First-principles data

potassium tin iridium sulfide (KSn2IrS6) (No. 12); GLLB-SC; computed band gap in GLLB-SC 2.97 eV
PbBrCl (lead bromide chloride) (No. 62); GLLB-SC; computed band gap in GLLB-SC 5.65 eV
LiMg3S2Br3 (P3m1); GLLB-SC; computed band gap in GLLB-SC 5.40 eV
Ba2AgReO6 (Fm-3m); GLLB-SC; computed band gap in GLLB-SC 2.44 eV
kyawthuite (bismuth antimonate) (No. 15); GLLB-SC; computed band gap in GLLB-SC 4.94 eV
ordered Cs0.5Li0.5Sn (No. 227); GLLB-SC; computed band gap in GLLB-SC 1.53 eV
Li4TiS4 (I-42m); GLLB-SC; computed band gap in GLLB-SC 4.07 eV